Computed values

TASK on r²SCAN geometries run on Hg-substituted InAs (F-43m, 3.12% Hg occupancy on the In site, 5.6×10²⁰ cm⁻³), periodic array of neutral dopants, at the undoped r2SCAN+rVV10 lattice, no spin-orbit coupling (remark: not checked against measurements) finished: M_rms·V_cell for dopant scattering of holes (q = 0.52 Å⁻¹, states 0.24 eV from Ev) = 85 eV Å³
HSE06 on r²SCAN geometries run on Na-substituted CdTe (F-43m, 3.12% Na occupancy on the Cd site, 4.5×10²⁰ cm⁻³), periodic array of neutral dopants, at the undoped r2SCAN+rVV10 lattice, no spin-orbit coupling (remark: not checked against measurements) finished: M_rms·V_cell for dopant scattering of holes (q = 0.48 Å⁻¹, states 0.18 eV from Ev) = 42 eV Å³
LAK on r²SCAN geometries run on P-substituted CdTe (F-43m, 3.12% P occupancy on the Te site, 4.5×10²⁰ cm⁻³), periodic array of neutral dopants, at the undoped r2SCAN+rVV10 lattice, no spin-orbit coupling (remark: not checked against measurements) finished: M_rms·V_cell for dopant scattering of holes (q = 0.48 Å⁻¹, states 0.18 eV from Ev) = 46 eV Å³
TASK on r²SCAN geometries run on GaSb (F-43m) with Cd on 3.12% of the Ga sites (5.5×10²⁰ cm⁻³), periodic array of neutral dopants, at the undoped r2SCAN+rVV10 lattice, no spin-orbit coupling (remark: not checked against measurements) finished: M_rms·V_cell for dopant scattering of holes (q = 0.52 Å⁻¹, states 0.30 eV from Ev) = 87 eV Å³
LAK on r²SCAN geometries run on C-substituted GaP (F-43m, 3.12% C occupancy on the P site, 7.7×10²⁰ cm⁻³), periodic array of neutral dopants, at the undoped r2SCAN lattice, no spin-orbit coupling (remark: not checked against measurements) finished: M_rms·V_cell for dopant scattering of holes (q = 0.58 Å⁻¹, states 0.27 eV from Ev) = 30 eV Å³
TASK on r²SCAN geometries run on C-substituted GaSb (F-43m, 3.12% C occupancy on the Sb site, 5.5×10²⁰ cm⁻³), periodic array of neutral dopants, at the undoped r2SCAN+rVV10 lattice, no spin-orbit coupling (remark: not checked against measurements) finished: M_rms·V_cell for dopant scattering of holes (q = 0.52 Å⁻¹, states 0.30 eV from Ev) = 97 eV Å³